Crystal; Theory; Intra-adsorbate Al–H bond length [Å]
AlHCp adsorbed on Al/Ir-terminated IrAl(110); rev-vdW-DF2; 1.59
AlH(N(CH3)2)2 adsorbed on Al-terminated RuAl(100); rev-vdW-DF2; 1.73